[RPBE on r2SCAN geometries] rearranged form of bare monoclinic HfO2(001), then modified (O replaced by 2 F: 2.8 per nm²), recoil ejection of HfF from the surface, kick along the outward normal to the group HfF as a whole with ligands that it shared with its neighbours, which has 4 Hf-O, 1 Hf-F and 1 F-Hf bonds to the surface and whose Hf lies 1.21 Å below the highest atom, 1.06 nm² cell at 0 K (remark: not checked against measurements): energy required to fully detach neutral HfF without re-optimisation of either fragment = 17.74 eV